formula & system & method & remark & stable defect charge at E$_F$ − E$_V$ = 0, with E$_V$ that of a-InGaZnO$_4$ [e] & charge state of lowest formation energy at the conduction band minimum of amorphous InGaZnO$_4$ [e] \\
\hline
N-decorated O vacancy near the interface of amorphous SiO$_2$ on amorphous InGaZnO$_4$ & 3.3 Å into the amorphous InGaZnO4 from interface 1 & TASK & one site in one model; shallow levels aren't counted; the passivant doesn't stay bonded at the defect; includes a wider rearrangement of the stack; its depth differs with its charge & 4 & -1 \\
N-decorated O vacancy near the interface of amorphous Al$_2$O$_3$ on amorphous InGaZnO$_4$ & 0.2 Å into the amorphous InGaZnO4 from interface 1 & HISS & one site in one model; shallow levels aren't counted; includes a wider rearrangement of the stack & 4 & -1 \\